Computed values

At the HSE06+MBD-FI (on r²SCAN+rVV10's structures, with its gain from restacking) level, HfS2 (P63/mmc) (scheme: MBD-FI, parts: layers) shows an exfoliation energy in HSE06+MBD-FI of 14.9 meV/Å².
At the r²SCAN+U+rVV10 level, WMn₂CdO₆ (R3, #146) shows a formation energy of -1.99 eV per atom.